Computed values

- α-cristobalite SiO2(101) with 4.9 single silanols per nm², band of the C-H stretch of CH bonded to two C and Ru (mixed with the antisymmetric C-H stretch of CH3 bonded to C; one mode per cell) at the reacting site after the step O-H* + Ru(EtCp)(dmpd) → O-Ru(dmpd)* + EtCpH (dmpd = 2,4-dimethylpentadienyl), 1.6 nm² cell: rev-vdW-DF2 (remark: such values missed their lab check in r2SCAN+rVV10; the product may have lower forms) harmonic wavenumber 3030 cm-1